Simulation summary

formula & symmetry & method & conduction-band effective mass [mₑ] \\
\hline
Ba4F10Sr & I4/m, #87 & r²SCAN & 0.53 \\
lithium orthoniobate (Li3NbO4) & P2/c, #13 & r²SCAN & 2.00 \\
HgK2Sn & Cmcm, #63 & r²SCAN & 0.64 \\
strontium tantalum oxynitride (SrTaO2N) & C2221, #20 & r²SCAN & 0.55 \\